First-principles data

W3Ag (space group Immm); PBEsol; frequency of the lowest Γ-point optical mode (negative values denote imaginary frequencies): 86.51 cm⁻¹
BaAu$_2$SiSe$_4$ (space group I222), Sb$_\text{Si}$, 1 out of 4; r2SCAN; unit-cell parameter a: 6.658 Å; cell parameter along the b axis: 8.163 Å; c lattice constant: 8.389 Å; average nearest-neighbor distance at the 4-coordinate dopant site: 2.653 Å; change in average atomic volume: 2.333 %
LiNbO3-type zinc metastannate, Hf$_\text{Sn}$, 1 out of 8; PBEsol; substitution energy: -5.20 eV
ZrTaIr$_2$ (space group P4/mmm); PBEsol; Debye temperature from elastic wave velocities: 285.5 K
Zn$_2$Sn$_2$BiAsSb$_2$ (space group P1); optB86b-vdW (remark: doubtful: it includes the strain energy of another functional's geometry); enthalpy of formation: -0.01 eV per atom
SrPbSi (space group Pnma); PBEsol; calculated bandgap: 0.00 eV
silver iron sulfide (space group I-42d), neutral Vac$_\text{S}$, simulation box of 40 atoms; r2SCAN; maximum host-atom displacement Δr$_{max}$: 1.108 Å
KBiSTe (space group R3m); PBEsol; effective mass of electrons: 0.16 m₀
Ti5Ru6Sb (space group Immm), neutral Ti vacancy (site 3 of 3), 24-atom cell; HISS (remark: doubtful: the average over energy may be far from the value at the Fermi level itself, and can even change the other way); DOS near E$_F$ (about ±0.4 eV): 0.316 states/eV per atom
NdCuSi (space group P6$_3$/mmc), (11-20)-oriented surface, thickness t = 4.1 Å; PBEsol; DOS near E$_F$ (about ±0.2 eV): 2.258 states/eV per atom; spin polarization ratio near the Fermi energy: 79.62 %; max. atomic spin moment m$_s$: 3.047 μ_B
Pt2ZnGe2, (11-20) film, about 9 Å thick (on the ordered crystal's own axes); PBEsol; unit-cell parameter a: 5.165 Å; cell parameter along the b axis: 7.463 Å; average nearest-neighbor distance ⟨d$_{NN}$⟩: 2.534 Å; geometric thickness (center to center of the outermost atoms): 6.630 Å
PtSbTe (space group P2$_1$3), (001)-oriented surface, thickness t = 13.1 Å; rev-vdW-DF2 (remark: doubtful: it includes the strain energy of another functional's geometry); surface energy σ: 0.61 J/m^2
MgAgCl$_3$ (space group R-3), neutral Vac$_\text{Cl}$, simulation box of 40 atoms; TM; net spin magnetization integrated over the cell: 1 μ_B; max. atomic spin moment m$_s$: 0.180 μ_B
Cs$_2$RbScF$_6$ (space group Fm-3m), (110)-oriented surface, thickness t = 13.2 Å; HSE06; average nearest-neighbor distance ⟨d$_{NN}$⟩: 2.286 Å; film thickness (nucleus to nucleus): 12.20 Å; shortest interatomic contact: 1.970 Å
YPt$_6$Ga (space group P4/mmm), Cu$_\text{Pt}$ (next to 2 Ga, 8 Pt and 2 Y), 1 out of 24; HISS; DOS near E$_F$ (about ±0.4 eV): 0.372 states/eV per atom
Ca$_2$ZnO$_3$ (space group Immm), (100)-oriented surface, thickness t = 9.7 Å; HSE06; calculated bandgap: 3.00 eV